Calculated properties

With r²SCAN, we obtain for Ba3Al2Se6 in I4/mmm a DOS near E_F (about ±0.4 eV) of 0.101 states/eV per atom.

Calculations on orthorhombic BaCoO₂ in Cmme with GGA-PBEsol yield a DOS near E_F (about ±0.4 eV) of 0.803 states/eV per atom and a maximum local spin moment of 2.001 μ_B.

Calculations on rhombohedral ordered Ga₁.₂₅Al₀.₇₅NAs in R3m (with the lattice vectors of Ga₅Al₃N₄P₄) with r²SCAN yield a DOS near E_F (about ±0.4 eV) of 0.060 states/eV per atom.

With SG4, we obtain for monoclinic Pd₆Ni₂AgSn₃ in C2/m a DOS near E_F (about ±0.4 eV) of 0.357 states/eV per atom.

Calculations on Pt3AgAu in P1 with r²SCAN yield a DOS near E_F (about ±0.4 eV) of 0.835 states/eV per atom and an energy relative to the ordered Cm structure of -0.673 meV atom⁻¹.

With GGA-PBEsol, we obtain for tetragonal Mn₂CoPd₉ in P4/mmm a DOS near E_F (about ±0.4 eV) of 1.075 states/eV per atom, a spin polarisation near the Fermi level of -16.71 % and a maximum local spin moment of 3.828 μ_B.

Calculations on triclinic MgGeSbAs in P1 with HSE yield a DOS near E_F (about ±0.4 eV) of 0.103 states/eV per atom.

Calculations on orthorhombic MnFePtNi in Pmmm with r²SCAN yield a DOS near E_F (about ±0.4 eV) of 0.625 states/eV per atom and a maximum local spin moment of 3.644 μ_B.

Calculations on tetragonal Hg₅CrNi₂O₈ in P4/mmm with r²SCAN yield a DOS near E_F (about ±0.4 eV) of 0.150 states/eV per atom, a spin polarisation near the Fermi level of -12.25 % and a maximum local spin moment of 2.545 μ_B.

Calculations on triclinic Ir₄Pt₆Ni₂CuAu₃ in P1 (at 3 gigapascals) with BEEF-vdW yield a DOS near E_F (about ±0.4 eV) of 1.224 states/eV per atom.

Calculations on monoclinic Nb₄Ni₃Rh₅ in Pm (with the lattice vectors of Nb₄Co₅Ni₃) with GGA-PBEsol yield a DOS near E_F (about ±0.4 eV) of 0.949 states/eV per atom.

With WC, we obtain for monoclinic Fe₂Co₇Pt₃ in Cm a DOS near E_F (about ±0.4 eV) of 1.012 states/eV per atom, a spin polarisation near the Fermi level of -51.36 % and a maximum local spin moment of 2.745 μ_B.

With PBEsol+SOC, we obtain for rhombohedral NpNi₂ in R-3m (uniaxial strain ∥ [0001]: +0.5%) a DOS near E_F (about ±0.4 eV) of 1.915 states/eV per atom, a maximum local spin moment of 2.838 μ_B and a highest atom-resolved orbital moment m_L in absolute value of 2.002 μ_B.

Calculations on triclinic PdPtNi₂Si₄ in P1 (ordering with P1 symmetry, 33% of pairs unlike) with optB88-vdW yield a DOS near E_F (about ±0.4 eV) of 0.310 states/eV per atom.

Calculations on orthorhombic Zr₂TiMo₉ in Immm with HSE yield a DOS near E_F (about ±0.4 eV) of 0.518 states/eV per atom.

With GGA-PBEsol, we obtain for Ti5TaRu6 in Cmmm a DOS near E_F (about ±0.4 eV) of 0.481 states/eV per atom.